Calculations on monoclinic Y6ScInN8 [C2/m] with r2SCAN meta-GGA yield a formation energy of -1.8 eV/atom. With DFT-LDA, we obtain for orthorhombic AgAu2Sn [Pmm2] ([010] axis strained uniaxially by +2.4%) (remark: doubtful: the k-mesh, or the interpolation on it, may be too coarse) an energy relative to the unstrained cell of 2.297 meV/atom and a uniaxial stress, positive in tension of 1.135 GPa. Calculations on HfZrS3Se [P3m1] (+3.6% biaxial strain in the (0001) plane) with PBE+D3(BJ) yield a lattice constant a of 3.774 Å, a lattice constant c of 11.46 Å, a density of 5.226 g/cm³, a mean distance to the nearest neighbour of 2.595 Å, a shortest distance from Se to its first shell of neighbours of 2.710 Å and a longest distance from Se to its first shell of neighbours of 2.710 Å. With DFT (PBE), we obtain for rhombohedral CdSnSbBi [R3m] a volume of 37 Å³/atom. With DFT (PBEsol), we obtain for monoclinic Ga4P2AsSb [Cm] a transverse speed of sound in a polycrystal of 2.971 km/s and an elastic Debye temperature of 346.9 K. With DFT (PBE), we obtain for In2PSb [P3m1] (remark: doubtful) a density of states within about 0.2 eV of the Fermi level of 0.052 states/eV per atom. Calculations on rhombohedral YIn3O6 [R3] with SevenNet-0 (machine-learned potential) yield a formation energy of -2.1 eV/atom. With MACE-MPA-0 (machine-learned potential), we obtain for CrNiAs [P-62m] (+1.5% uniaxial strain along [11-20], other dimensions held) an energy relative to the unstrained cell of 1.981 meV/atom and a uniaxial stress, positive in tension of 3.094 GPa.